Simulation summary

The O–Cd complex (O_P–Cd_Ga) in zinc-blende gallium(III) phosphide (F-43m, #216) (charge -2, atom: O with 2 Ga at 1.87 Å and 1 Cd at 2.32 Å, part of the defect) was studied in HSE06 ΔSCF on r2SCAN geometries (remark: such values missed their lab check; one k-point can split like atoms by about 0.3 eV), where its O 1s BE shift referenced to the oxygen-on-phosphorus defect with charge +1 equals -2.17 eV.
Within r2SCAN ΔSCF on HSE06 geometries, an O atom (bonded to 2 Si at 1.64 Å with an angle of 129°; 2.5 Å from the defect's centre; 1.8 Å into the Si from the interface) at a regular Si-Si bond with added NH (charge 0; 1.2 Å into the Si from the interface) in a stack of model structure 3 for the SiO2-on-Si(001) system (remark: atoms' shifts narrowly missed their lab check; one small model of the interface) is found to have an EB(O 1s, with defect) − EB(O 1s, same atom without defect) of 0.13 eV.
An O atom (bonded to 3 Al at 1.81 to 1.83 Å; 2.4 Å from the defect's centre; 3.9 Å into the amorphous Al2O3 from the other interface) at an O vacancy (charge 0; 5.2 Å into the amorphous Al2O3 from the interface) in a stack of a-ZrO2/a-Al2O3 stack was studied in r2SCAN ΔSCF on HSE06 geometries (remark: atoms' shifts narrowly missed their lab check; one small model of the interface; includes this model's interface dipole), where its O 1s CLS vs. mean BE inside defect-free a-ZrO2 equals 1.02 eV.
An O atom (bonded to 4 Hf at 2.05 to 2.80 Å; 3.6 Å from the defect's centre; 3.4 Å into the amorphous HfO2 from the interface) at an O vacancy with added 2 F (charge 0; 0.2 Å into the amorphous HfO2 from the interface) in a stack of a-HfO2/a-InGa3Zn2O8 stack was studied in r2SCAN ΔSCF on HSE06 geometries (remark: atoms' shifts narrowly missed their lab check; one small model of the interface; includes a wider rearrangement of the stack; a lower structure may be missing), where its EB(O 1s, with defect) − EB(O 1s, same atom without defect) equals -0.47 eV.
Within r2SCAN ΔSCF, an O atom (of a hydroxyl; neighbours Ga at 1.89 Å (which has 4 O), Ga at 2.11 Å (5 O); H at 0.971 Å; 0.97 Å from the defect) at interstitial H (charge +1; as a hydroxyl; nearest metals Ga at 2.4 Å, Ga at 2.5 Å, Ga at 3.2 Å, Ga at 3.2 Å and In at 3.5 Å) in amorphous indium gallium zinc oxide with an atomic ratio of In:Ga:Zn = 2:3:1 (remark: a learned potential made the glass; includes a lasting rearrangement of the glass; without the cell's charged background, about 0.2 eV higher per unit of positive charge) is found to have an oxygen 1s core-level binding energy minus its mean value in the film without defects of 1.82 eV.
An O atom (of a hydroxyl; neighbours Zn at 2.00 Å (which has 4 O), Zn at 2.03 Å (4 O), Zn at 2.11 Å (4 O); H at 0.986 Å; 0.99 Å from the defect) at interstitial H (charge -1; as a hydroxyl; nearest metals Zn at 2.4 Å, Zn at 2.5 Å, Zn at 2.5 Å, Ga at 2.5 Å and Zn at 2.9 Å) in amorphous In-Ga-Zn oxide (In:Ga:Zn = 1:1:2) was studied in HSE06 ΔSCF on r2SCAN geometries (remark: a learned potential made the glass; it may ionize in a larger cell; metals trap two of the electrons, and in HSE06 such forms are almost never as stable as charge +1; without the cell's charged background, about 0.2 eV higher per unit of positive charge), where its oxygen 1s core-level binding energy minus its mean value in the film without defects equals 0.57 eV.
An O atom (neighbours Ga at 1.88 Å (which has 4 O), Ga at 2.02 Å (5 O), In at 2.28 Å (6 O), In at 2.49 Å (6 O)) in amorphous indium gallium zinc oxide with an atomic ratio of In:Ga:Zn = 3:2:1 (pristine, quenched model 3) was studied in r2SCAN ΔSCF (remark: not checked against measurements; a learned potential made the glass), where its oxygen 1s core-level binding energy minus its mean value in the film without defects equals 0.05 eV.
An O atom (bonded to 1 Mg at 1.92 Å, 1 Hf at 1.95 Å and 1 Ti at 1.96 Å; bonded to the added Mg; 2.0 Å into the monoclinic HfO2(010) from the electrode's outer plane) at Mg on Hf's site (3.2 Å into the monoclinic HfO2(010) from the electrode's outer plane) in a stack of (010)-oriented monoclinic HfO2 between two (001)-oriented TiN electrodes was studied in PBEsol ΔSCF on r2SCAN geometries (remark: atoms' shifts narrowly missed their lab check; one small model of the interface; the stack has a lower, rebuilt form; the shift's zero is unsure by a few tenths of an eV), where its O 1s core-level shift relative to the mean binding energy 3 to 5.5 Å from the metal in defect-free monoclinic HfO2(010) equals -1.04 eV, its initial-state binding-energy shift ΔE_init of O 1s w.r.t. the site average in pristine m-HfO2(010) at a distance of 3 to 5.5 Å from the metal equals -0.84 eV and its final-state contribution to the O 1s core-level shift relative to the average line 3 to 5.5 Å from the metal in defect-free monoclinic HfO2(010) equals -0.20 eV.